Simulation summary

Ge [Fd-3m], in tension along [221], other stresses relaxed by r2SCAN => interatomic distance for the most elongated Ge–Ge neighbor pair under 12.5% tensile strain 2.663 Å, interatomic distance for the most elongated Ge–Ge neighbor pair under 15% tensile strain 2.706 Å, interatomic distance for the most elongated Ge–Ge neighbor pair under 17.5% tensile strain 2.755 Å, interatomic distance for the most elongated Ge–Ge neighbor pair under 20% tensile strain 2.795 Å, interatomic distance for the most elongated Ge–Ge neighbor pair under 22.5% tensile strain 2.853 Å, interatomic distance for the most elongated Ge–Ge neighbor pair under 25% tensile strain 2.907 Å